Simulation summary

| Crystal | System | Functional | Remark | Result |
|---|---|---|---|---|
| hydroxylated (101) surface of α-cristobalite SiO₂ with 4.9 single silanol groups nm⁻² | etch step (*NH)3SiF + H(g) → (*NH)2SiF• + *NH2 (H• breaking the Si-N back bond, from the N side; NH in place of three of the site's O neighbours), 1.63 nm² slab cell | RPBE//r2SCAN+rVV10 | r2SCAN+rVV10 missed its lab check on barriers; semilocal DFT tends to lower or remove radicals' barriers; the saddle covers only part of the step | activation barrier (from the adsorbed state) 0.65 eV; transition-state energy (relative to the separated reactants) 0.75 eV; reverse barrier (from an intermediate) 0.53 eV; overall barrier (largest rise from any state to a later one) 0.75 eV |
| biaxially strained (+1.5%) clean Si(001)-(2×1) | reaction SiH4(g) → SiH3* + H* (dissociative adsorption) at the two atoms of one dimer (bare Si and bare Si), in-plane supercell area 2.44 nm² | RPBE//r2SCAN+rVV10 | r2SCAN+rVV10 missed its lab check on barriers | activation barrier (from the adsorbed state) 0.23 eV; transition-state energy (relative to the separated reactants) 0.23 eV; reverse barrier 1.93 eV |